Relaxed structures from a DFT study of NH2NH adsorbed on Mo(321) precovered with 2.4 (Cp) per nm²

They can include metastable forms and reference structures, such as a clean host or a free molecule. Learned potentials proposed many of the starting structures, and made any amorphous part.

A slab (C20H23Mo99N2), relaxed in rev-vdW-DF2 with the first 45 atoms held:
144
Lattice="13.6343 0 0 -5.9991 12.2436 0 0 0 25" pbc="T T F"
Mo 0 0 6
Mo 2.363 1.36 6
Mo 4.727 2.721 6
Mo 7.09 4.081 6
Mo 9.453 5.442 6
Mo -1.818 6.802 6
Mo 0.545 8.162 6
Mo 2.909 9.523 6
Mo 5.272 10.883 6
Mo 9.271 0.291 6.841
Mo 11.635 1.652 6.841
Mo 0.364 3.012 6.841
Mo 2.727 4.373 6.841
Mo 5.09 5.733 6.841
Mo 7.453 7.093 6.841
Mo -3.818 8.454 6.841
Mo -1.454 9.814 6.841
Mo 0.909 11.175 6.841
Mo 4.908 0.583 7.683
Mo 7.272 1.943 7.683
Mo 9.635 3.304 7.683
Mo -1.636 4.664 7.683
Mo 0.727 6.025 7.683
Mo 3.09 7.385 7.683
Mo 5.454 8.745 7.683
Mo 7.817 10.106 7.683
Mo -3.454 11.466 7.683
Mo 0.545 0.875 8.525
Mo 2.909 2.235 8.525
Mo 5.272 3.595 8.525
Mo 7.635 4.956 8.525
Mo 9.998 6.316 8.525
Mo -1.272 7.677 8.525
Mo 1.091 9.037 8.525
Mo 3.454 10.397 8.525
Mo 5.817 11.758 8.525
Mo 9.817 1.166 9.366
Mo 12.18 2.526 9.366
Mo 0.909 3.887 9.366
Mo 3.272 5.247 9.366
Mo 5.636 6.608 9.366
Mo 7.999 7.968 9.366
Mo -3.272 9.328 9.366
Mo -0.909 10.689 9.366
Mo 1.454 12.049 9.366
Mo 3.092 0.124 10.216
Mo 5.449 1.481 10.245
Mo 7.803 2.827 10.231
Mo 10.167 4.196 10.215
Mo -1.094 5.552 10.208
Mo 1.268 6.913 10.218
Mo 3.644 8.269 10.223
Mo 6.01 9.635 10.222
Mo -5.266 11.01 10.21
Mo 8.202 5.857 11.029
Mo 4.028 11.287 11.021
Mo 12.383 0.41 11.069
Mo 1.115 1.777 11.085
Mo 3.486 3.152 11.072
Mo 5.832 4.5 11.093
Mo -3.061 7.218 11.053
Mo -0.712 8.575 11.068
Mo 1.662 9.932 11.056
Mo -0.36 11.557 11.847
Mo 8.01 0.673 11.88
Mo 10.356 2.041 11.857
Mo -0.932 3.415 11.865
Mo 1.444 4.768 11.902
Mo 3.805 6.172 11.877
Mo 6.17 7.478 11.916
Mo 8.554 8.853 11.865
Mo -2.739 10.243 11.882
Mo 10.734 5.05 12.728
Mo 4.224 9.145 12.735
Mo 6.58 10.476 12.749
Mo 6.048 2.343 12.845
Mo 8.38 3.729 12.752
Mo -0.54 6.389 12.774
Mo 1.854 7.749 12.761
Mo -4.739 11.866 12.778
Mo 3.687 0.977 12.85
Mo 1.534 2.621 13.435
Mo 6.344 5.37 13.446
Mo -0.191 9.405 13.438
Mo 3.951 4.031 13.499
Mo 8.726 6.76 13.518
Mo -2.563 8.07 13.547
Mo 2.159 10.757 13.45
Mo 4.527 12.197 13.521
Mo 12.869 1.274 13.576
Mo 6.305 0.031 14.298
Mo 8.619 1.469 14.311
Mo 10.915 2.956 14.271
Mo -0.414 4.359 14.341
Mo 2.003 5.6 14.289
Mo 6.791 8.329 14.312
Mo -4.512 9.779 14.299
Mo -2.202 11.142 14.279
Mo 4.289 7.015 14.483
C 4.645 2.319 14.908
C 3.753 1.106 15.221
H 4.154 3.279 15.346
C 9.996 7.062 15.537
C 11.698 0.284 15.604
C 5.953 2.057 15.567
H 2.777 1.365 15.672
C 10.213 0.341 15.807
H 6.665 2.866 15.758
H 10.527 6.139 15.78
C 8.52 7.141 15.795
H 3.09 9.492 15.828
C -3.07 8.377 15.888
H 6.252 11.623 15.865
C 4.646 0.163 16.011
C 12.239 1.6 15.964
N 0.819 4.925 15.991
C 3.597 8.564 16.083
C 9.907 1.757 16.208
H -0.469 6.521 16.235
C 5.011 8.387 16.233
H -2.026 8.527 16.176
H 5.712 9.233 16.213
C 5.889 0.852 16.333
H -0.357 1.746 16.272
N -0.476 5.495 16.29
H 8.073 6.292 16.324
C 8.251 8.541 16.258
H 3.746 11.755 16.346
C 11.171 2.462 16.414
C 2.965 7.332 16.418
C -4.113 9.232 16.414
H 1.891 7.188 16.503
H 1.121 4.302 16.746
C 5.243 7.043 16.698
H -1.766 11.684 16.734
C 3.985 6.396 16.789
H 9.049 2.001 16.853
H 6.197 6.605 16.971
H 7.466 8.767 16.982
H 6.575 0.573 17.132
H 11.293 3.308 17.092
H 3.826 5.366 17.098
H -3.948 10.058 17.107
H -0.874 5.165 17.177

A slab (C20H23Mo99N2), relaxed in rev-vdW-DF2 with the first 45 atoms held:
144
Lattice="13.6343 0 0 -5.9991 12.2436 0 0 0 25" pbc="T T F"
Mo 0 0 6
Mo 2.363 1.36 6
Mo 4.727 2.721 6
Mo 7.09 4.081 6
Mo 9.453 5.442 6
Mo -1.818 6.802 6
Mo 0.545 8.162 6
Mo 2.909 9.523 6
Mo 5.272 10.883 6
Mo 9.271 0.291 6.841
Mo 11.635 1.652 6.841
Mo 0.364 3.012 6.841
Mo 2.727 4.373 6.841
Mo 5.09 5.733 6.841
Mo 7.453 7.093 6.841
Mo -3.818 8.454 6.841
Mo -1.454 9.814 6.841
Mo 0.909 11.175 6.841
Mo 4.908 0.583 7.683
Mo 7.272 1.943 7.683
Mo 9.635 3.304 7.683
Mo -1.636 4.664 7.683
Mo 0.727 6.025 7.683
Mo 3.09 7.385 7.683
Mo 5.454 8.745 7.683
Mo 7.817 10.106 7.683
Mo -3.454 11.466 7.683
Mo 0.545 0.875 8.525
Mo 2.909 2.235 8.525
Mo 5.272 3.595 8.525
Mo 7.635 4.956 8.525
Mo 9.998 6.316 8.525
Mo -1.272 7.677 8.525
Mo 1.091 9.037 8.525
Mo 3.454 10.397 8.525
Mo 5.817 11.758 8.525
Mo 9.817 1.166 9.366
Mo 12.18 2.526 9.366
Mo 0.909 3.887 9.366
Mo 3.272 5.247 9.366
Mo 5.636 6.608 9.366
Mo 7.999 7.968 9.366
Mo -3.272 9.328 9.366
Mo -0.909 10.689 9.366
Mo 1.454 12.049 9.366
Mo 3.085 0.12 10.22
Mo 5.461 1.478 10.227
Mo 7.815 2.833 10.227
Mo 10.171 4.199 10.216
Mo -1.097 5.562 10.216
Mo 1.264 6.921 10.221
Mo 3.637 8.276 10.223
Mo 5.996 9.631 10.222
Mo -5.273 11.005 10.205
Mo 8.205 5.85 11.044
Mo 4.019 11.295 11.035
Mo 12.384 0.407 11.065
Mo 1.108 1.78 11.079
Mo 3.482 3.134 11.058
Mo 5.846 4.507 11.064
Mo -3.068 7.213 11.065
Mo -0.717 8.582 11.08
Mo 1.669 9.937 11.073
Mo 7.989 0.677 11.926
Mo 10.358 2.047 11.867
Mo -0.932 3.41 11.864
Mo 1.447 4.781 11.872
Mo 3.775 6.118 11.873
Mo 6.179 7.481 11.895
Mo 8.542 8.849 11.862
Mo -2.742 10.224 11.868
Mo -0.368 11.582 11.881
Mo 10.744 5.046 12.745
Mo 6.574 10.473 12.736
Mo 3.684 0.97 12.758
Mo 6.029 2.34 12.766
Mo 8.381 3.709 12.769
Mo -0.507 6.414 12.777
Mo 1.829 7.771 12.763
Mo 4.217 9.117 12.769
Mo -4.733 11.867 12.795
Mo 1.625 2.663 13.438
Mo 3.973 3.992 13.432
Mo 2.142 10.763 13.447
Mo 6.308 5.366 13.454
Mo 8.693 6.761 13.544
Mo -2.591 8.055 13.55
Mo -0.198 9.471 13.454
Mo 4.539 12.166 13.527
Mo 12.868 1.246 13.567
Mo -0.338 4.284 14.198
Mo -2.167 11.094 14.193
Mo 8.598 1.507 14.301
Mo 10.914 2.942 14.281
Mo 4.368 7.003 14.304
Mo -4.538 9.758 14.3
Mo 6.787 8.313 14.397
Mo 6.136 0.187 14.489
Mo 1.978 5.604 14.476
C 11.769 0.287 15.564
C 9.903 7.08 15.588
H 4.341 9.678 15.722
C 10.288 0.343 15.801
H 10.407 6.144 15.841
C 8.434 7.222 15.849
H 6.327 11.627 15.825
C 12.316 1.61 15.919
N 5.352 7.982 15.938
C -3.106 8.373 15.901
H 4.487 2.247 15.967
C 5.147 1.414 16.199
C 9.992 1.749 16.231
H -0.281 1.75 16.234
H 0.293 7.418 16.198
H -2.055 8.469 16.187
C 4.738 0.041 16.342
C 1.021 6.622 16.332
C 8.22 8.648 16.274
C 6.551 1.483 16.434
C 11.251 2.451 16.416
C 0.719 5.212 16.373
H 7.947 6.405 16.395
C -4.106 9.293 16.404
H 3.843 11.753 16.354
H -2.309 11.957 16.442
H 7.119 2.413 16.468
H -0.291 4.79 16.527
C 2.425 6.786 16.507
N 4.692 9.142 16.535
C 1.962 4.519 16.602
H 2.937 7.742 16.638
C 7.013 0.16 16.748
H 2.077 3.443 16.716
C 3.001 5.482 16.673
H 5.607 7.368 16.724
C -0.094 11.523 16.7
H 9.164 1.995 16.903
H 4.049 5.26 16.864
H -0.064 10.456 16.91
H 7.448 8.924 16.995
H 5.416 9.737 16.967
H 2.021 12.12 17.036
H 11.387 3.302 17.086
H -3.901 10.108 17.1

A slab (C20H23Mo99N2), relaxed in rev-vdW-DF2 with the first 45 atoms held:
144
Lattice="13.6343 0 0 -5.9991 12.2436 0 0 0 25" pbc="T T F"
Mo 0 0 6
Mo 2.363 1.36 6
Mo 4.727 2.721 6
Mo 7.09 4.081 6
Mo 9.453 5.442 6
Mo -1.818 6.802 6
Mo 0.545 8.162 6
Mo 2.909 9.523 6
Mo 5.272 10.883 6
Mo 9.271 0.291 6.841
Mo 11.635 1.652 6.841
Mo 0.364 3.012 6.841
Mo 2.727 4.373 6.841
Mo 5.09 5.733 6.841
Mo 7.453 7.093 6.841
Mo -3.818 8.454 6.841
Mo -1.454 9.814 6.841
Mo 0.909 11.175 6.841
Mo 4.908 0.583 7.683
Mo 7.272 1.943 7.683
Mo 9.635 3.304 7.683
Mo -1.636 4.664 7.683
Mo 0.727 6.025 7.683
Mo 3.09 7.385 7.683
Mo 5.454 8.745 7.683
Mo 7.817 10.106 7.683
Mo -3.454 11.466 7.683
Mo 0.545 0.875 8.525
Mo 2.909 2.235 8.525
Mo 5.272 3.595 8.525
Mo 7.635 4.956 8.525
Mo 9.998 6.316 8.525
Mo -1.272 7.677 8.525
Mo 1.091 9.037 8.525
Mo 3.454 10.397 8.525
Mo 5.817 11.758 8.525
Mo 9.817 1.166 9.366
Mo 12.18 2.526 9.366
Mo 0.909 3.887 9.366
Mo 3.272 5.247 9.366
Mo 5.636 6.608 9.366
Mo 7.999 7.968 9.366
Mo -3.272 9.328 9.366
Mo -0.909 10.689 9.366
Mo 1.454 12.049 9.366
Mo 3.086 0.121 10.221
Mo 5.46 1.479 10.226
Mo 7.816 2.833 10.226
Mo 10.172 4.199 10.216
Mo -1.091 5.556 10.213
Mo 1.272 6.921 10.23
Mo 3.641 8.276 10.226
Mo 6.002 9.635 10.228
Mo -5.272 11.005 10.207
Mo 8.199 5.856 11.036
Mo 4.022 11.297 11.024
Mo 12.387 0.407 11.068
Mo 1.107 1.776 11.078
Mo 3.482 3.152 11.065
Mo 5.85 4.5 11.074
Mo -3.064 7.215 11.054
Mo -0.709 8.584 11.078
Mo 1.661 9.94 11.066
Mo 7.983 0.681 11.92
Mo 10.357 2.042 11.857
Mo -0.931 3.41 11.865
Mo 1.442 4.764 11.894
Mo 3.814 6.15 11.895
Mo 6.171 7.477 11.92
Mo 8.549 8.855 11.865
Mo -2.749 10.221 11.867
Mo -0.368 11.584 11.879
Mo 10.735 5.043 12.731
Mo 4.203 9.15 12.745
Mo 6.575 10.481 12.748
Mo 3.693 0.976 12.754
Mo 6.03 2.332 12.772
Mo 8.378 3.706 12.768
Mo -0.536 6.399 12.778
Mo 1.859 7.749 12.765
Mo -4.726 11.868 12.796
Mo 1.622 2.618 13.425
Mo 2.136 10.775 13.421
Mo 3.97 4.032 13.466
Mo 6.312 5.335 13.455
Mo 8.723 6.747 13.511
Mo -2.572 8.056 13.54
Mo -0.197 9.46 13.456
Mo 4.54 12.189 13.511
Mo 12.887 1.274 13.562
Mo -2.164 11.084 14.194
Mo 8.593 1.5 14.3
Mo 10.921 2.946 14.271
Mo -0.392 4.338 14.322
Mo 2.015 5.586 14.279
Mo 6.785 8.326 14.303
Mo -4.533 9.739 14.307
Mo 6.131 0.189 14.495
Mo 4.292 7.03 14.492
C 10 7.032 15.529
C 11.76 0.276 15.562
C 10.281 0.328 15.789
H 10.543 6.112 15.756
C 8.528 7.094 15.795
H 3.085 9.499 15.817
H 6.317 11.615 15.82
C 12.304 1.597 15.915
C -3.078 8.356 15.876
H 4.435 2.197 15.99
N 0.827 4.918 15.977
C 3.59 8.574 16.087
C 5.113 1.378 16.217
H -0.292 1.74 16.224
C 9.976 1.737 16.207
H -0.458 6.522 16.197
C 5.004 8.401 16.246
H -2.037 8.507 16.177
H 5.705 9.245 16.226
N -0.467 5.496 16.265
H 8.079 6.233 16.301
C 8.244 8.484 16.265
H 3.843 11.727 16.331
C -1.263 12.237 16.34
C 11.236 2.446 16.399
C 2.957 7.341 16.42
C -4.132 9.194 16.413
H -2.305 11.882 16.436
C 6.513 1.477 16.46
H 7.065 2.416 16.498
H 1.883 7.191 16.493
H 1.122 4.299 16.738
C 5.234 7.056 16.707
C -0.08 11.499 16.695
C 7.006 0.162 16.759
C 3.977 6.406 16.792
H 9.148 1.982 16.882
H -0.026 10.43 16.884
H 6.188 6.616 16.98
H 7.454 8.701 16.986
H 2.019 12.145 17.05
H 11.364 3.278 17.093
H 3.818 5.375 17.097
H -3.975 10.021 17.107
H -0.873 5.176 17.151
